First-principles data

| crystal | space group | functional | average phonon frequency of the Mg atoms [cm-1] | average phonon frequency of the Ni atoms [cm-1] | average phonon frequency of the O atoms [cm-1] |
|---|---|---|---|---|---|
| trigonal NiMg₂O₃ | P-3m1, no. 164 | r2SCAN+U | 349 | 231 | 443 |